trigonal YAlN2 (P3m1); PBE; mh* (harmonic average over directions): 1.835 m_e
trigonal Zr2Sn3S5Se5 (P3m1); rev-vdW-DF2; mh* (harmonic average over directions): 0.333 m_e
cubic Na2VNbO6 (Fm-3m); LDA (remark: doubtful); mh* (harmonic average over directions): 1.566 m_e
PbCaHfZrO6 (F-43m); r2SCAN (remark: doubtful); mh* (harmonic average over directions): 1.505 m_e
Ga4AlIn3As8 (R3m); SCAN; mh* (harmonic average over directions): 0.109 m_e
rhombohedral Sc2GaAlO6 (R3), pressurized to 10 GPa; PBE (remark: doubtful); mh* (harmonic average over directions): 1.141 m_e
cubic BaTiO3, +0.75% isotropic strain within the (001) plane; PBEsol (remark: doubtful); mh* (harmonic average over directions): 1.112 m_e
orthorhombic GaAlB2N4 (Pmm2); LDA (remark: doubtful); mh* (harmonic average over directions): 1.151 m_e
In2NCl, 2D sheet; PBEsol+D3(BJ); mh* (harmonic average over directions): 0.243 m_e
Na5LiF6 (C2/m), -1.5% uniaxial strain along [100], other dimensions held; PBEsol; mh* (harmonic average over directions): 2.507 m_e; E(ε) − E(0): 0.845 meV atom⁻¹; σ_uniaxial (tensile > 0): -1.552 GPa
orthorhombic CsYCdSe3 (Cmcm); r2SCAN; mh* (harmonic average over directions): 0.522 m_e
Ga2InP3 (P3m1), -1.5% biaxial strain in the (0001) plane; optB88-vdW; mh* (harmonic average over directions): 0.208 m_e
hexagonal Rb5NaSe3 (P-62m); PBE (remark: doubtful); mh* (harmonic average over directions): 0.775 m_e
monoclinic Mg2ZnCl6 (C2/m); GLLB-SC (remark: doubtful); mh* (harmonic average over directions): 2.425 m_e
FeSi-type OsSi; WC; mh* (harmonic average over directions): 1.165 m_e
rhombohedral ScBiAl2O6 (R3); PBEsol; mh* (harmonic average over directions): 1.727 m_e
CsCl-type RbBr (Pm-3m), +0.75% uniaxial strain along [110]; PW91 (remark: doubtful); mh* (harmonic average over directions): 1.135 m_e
CdMgZn2Se4 (P-42m), +1.6% biaxial strain in the (110) plane; PBE+D3(BJ); mh* (harmonic average over directions): 0.262 m_e
monoclinic Al4P3As (Cm), uniaxial [010] strain of -3.6%; PBE; mh* (harmonic average over directions): 0.319 m_e; E(ε) − E(0): 11.12 meV atom⁻¹; σ_uniaxial (tensile > 0): -4.632 GPa
orthorhombic YAlO3 (Imma), uniaxial [001] strain of -0.75%; PBEsol (remark: doubtful); mh* (harmonic average over directions): 1.001 m_e
perovskite NaMgF3 (Pnma), uniaxial [100] strain of +3%; PBE+D3 (remark: doubtful); mh* (harmonic average over directions): 7.518 m_e
n = 2 Ruddlesden–Popper Sr3Ti2O7, uniaxial [110] strain of -2.4%; PBE; mh* (harmonic average over directions): 1.441 m_e; E(ε) − E(0): 5.613 meV atom⁻¹; σ_uniaxial (tensile > 0): -5.548 GPa
orthorhombic Li2TaNbO6 (Amm2), +1.5% isotropic strain within the (100) plane; PBEsol; mh* (harmonic average over directions): 3.481 m_e
ScAlO3 (Cm); PBE (remark: doubtful); mh* (harmonic average over directions): 2.638 m_e